Calculations on the (001) surface plane of orthorhombic BaSiTeSe2 (Pnma) with DFT (r2SCAN) yield an IP of 5.01 eV.

With DFT (r2SCAN), we obtain for the (100) surface plane of tetragonal Na2ZnTiS4 (I-4) an IP of 6.40 eV.

With r2SCAN+rVV10, we obtain for the (100) surface plane of orthorhombic CdBe2S3 (Cmc21) an IP of 7.06 eV.

With r2SCAN+rVV10, we obtain for the (001) surface plane of tetragonal RbAl6O2N5 (P-4m2) an IP of 0.89 eV.